DFT results

bare TiN(100) slab, reaction RuCpEt(CO)2 → Ru(C5H5)Et(CO)* + CO* (RuCpEt(CO)2 = dicarbonyl(cyclopentadienyl)(ethyl)ruthenium) at a full inhibitor layer of butanethiol (bound by BuSH → C4H9S* + ½ H2; 5.6 per nm²), less one molecule per cell,, 1.78 nm² cell by r²SCAN+rVV10 (remark: a spectator ligand has slipped on or left its metal; an unconfirmed saddle; the inhibitors move aside, over an unknown barrier; the reference layer relaxed to a lower form) → reacting Ru-C distance at the transition state 2.09 Å, reacting C-Ti distance at the transition state 2.39 Å
Ru (0001), bare, reaction Ru(tmm)(CO)3 → Ru(tmm)(CO)2* + CO* (Ru(tmm)(CO)3 = tricarbonyl(trimethylenemethane)ruthenium) at a full inhibitor layer of p-toluidine (bound by toluidine → C7H8N* + ½ H2; 1.9 per nm²), less one molecule per cell,, 1.57 nm² cell by r²SCAN+rVV10 (remark: an unconfirmed saddle) → shorter reacting Ru-C distance at the transition state 2.42 Å, longer of the two reacting Ru-C distances at the TS 3.45 Å, d(Ru–Ru) of the reacting atoms at the TS 2.83 Å